Crystal, System, Method, Remark, Adsorption energy ΔE_ads (exothermic negative) [eV]
CH3CH2I adsorbed on Rh(111) precovered with 1.9 (MeCp) per nm², 1.57 nm² cell, r2SCAN+rVV10//rev-vdW-DF2, the same calculation in rev-vdW-DF2 missed its lab check on clean surfaces; the slab's lower magnetic state isn't used, -1.35